With LDA, we obtain for trigonal Fe5Sn (#164) (-4.5% isotropic strain within the (0001) plane) an electronic density of states near the Fermi level (within about 0.2 eV) of 0.939 states/eV per atom, an electron spin polarization in an energy window around E_F of -7.29 % and a maximum atom-resolved spin moment of 2.282 Bohr magnetons.
With LDA (VWN), we obtain for Ti3Ag2Al (P4/mmm) an electronic density of states near the Fermi level (within about 0.2 eV) of 1.151 states/eV per atom.
With LDA, we obtain for BaIn4Sb2 (C2/m) (+1.5% shear strain between [001] and [010]) an electronic density of states near the Fermi level (within about 0.2 eV) of 0.300 states/eV per atom.
Calculations on tetragonal HfV2N (#129) with PBEsol yield an electronic density of states near the Fermi level (within about 0.2 eV) of 0.797 states/eV per atom.
With r2SCAN, we obtain for FeCoPt (P63/mmc) (at 3 GPa) an electronic density of states near the Fermi level (within about 0.2 eV) of 0.288 states/eV per atom, an electron spin polarization in an energy window around E_F of -9.08 % and a maximum atom-resolved spin moment of 3.075 Bohr magnetons.
With PBEsol, we obtain for tetragonal Ni2HfGe2 (#139) an electronic density of states near the Fermi level (within about 0.2 eV) of 0.557 states/eV per atom.
Calculations on orthorhombic CoAgInBi (#31) (uniaxial [100] strain of -1.5%) with PBEsol yield an electronic density of states near the Fermi level (within about 0.2 eV) of 0.586 states/eV per atom, an E_strained − E_unstrained of 0.878 meV/atom and a uniaxial stress (tension positive) of -0.844 GPa.
With SG4, we obtain for Ta4Mo (R-3m) an electronic density of states near the Fermi level (within about 0.2 eV) of 1.059 states/eV per atom, an isotropic shear modulus μ (Hill approximation) of 77.37 GPa, a Young's modulus E in the Hill approximation of 207.9 GPa, a C11 of 318.2 GPa, a C12 of 179.6 GPa and a C13 of 164.0 GPa.
Calculations on tetragonal Cu2CoHfSe4 (#121) with PBEsol yield an electronic density of states near the Fermi level (within about 0.2 eV) of 0.394 states/eV per atom, an electron spin polarization in an energy window around E_F of -96.41 % and a maximum atom-resolved spin moment of 1.989 Bohr magnetons.
Calculations on rhombohedral BaNiCu2 (#160) (+2% biaxial strain parallel to (0001), zero out-of-plane strain) with HSE06 yield an electronic density of states near the Fermi level (within about 0.2 eV) of 0.375 states/eV per atom and an average band velocity magnitude at E_F of 7.140 10⁵ m/s.
Calculations on Ti3Co2PdSi3 (Amm2) with MS0 yield an electronic density of states near the Fermi level (within about 0.2 eV) of 0.653 states/eV per atom.
With SCAN, we obtain for tetragonal GeSiC (#119) an electronic density of states near the Fermi level (within about 0.2 eV) of 0.107 states/eV per atom.
Calculations on monoclinic Tl2RuCl2Br4 (#12) (-2.25% biaxial strain parallel to (010), zero out-of-plane strain) with SOGGA yield an electronic density of states near the Fermi level (within about 0.2 eV) of 0.536 states/eV per atom, an electron spin polarization in an energy window around E_F of -71.29 %, a maximum atom-resolved spin moment of 1.220 Bohr magnetons, an E_strained − E_unstrained of 4.725 meV/atom and an average in-plane normal stress (+ tensile, − compressive) of -1.254 GPa.
With r²SCAN+D3(BJ), we obtain for 1T-VSe2 (P-3m1) (at 0.5 GPa) an electronic density of states near the Fermi level (within about 0.2 eV) of 0.516 states/eV per atom, an average band velocity magnitude at E_F of 1.766 10⁵ m/s, an electron spin polarization in an energy window around E_F of 83.21 % and a maximum atom-resolved spin moment of 1.313 Bohr magnetons.
With SCAN+rVV10, we obtain for hexagonal Ta6Bi2P (#189) an electronic density of states near the Fermi level (within about 0.2 eV) of 0.514 states/eV per atom.
With BLYP, we obtain for cubic HfRhAgSn (#216) (lattice parameters set to TiRhAgSn values) an electronic density of states near the Fermi level (within about 0.2 eV) of 0.341 states/eV per atom and an average band velocity magnitude at E_F of 3.287 10⁵ m/s.